Formula & Space group & Method & Calculated band gap [eV] \\
\hline
NbTi₂MnO₈ & Cmmm & HSE06 & 2.72 \\
Pd₂CoCs₂S₄ & Fmmm & r²SCAN+rVV10 & 0.86 \\
KTiTcS3 & P21/m & HSE06 & 0.37 \\
GaMg₃Ba & P2₁/m & r²SCAN & 0.00 \\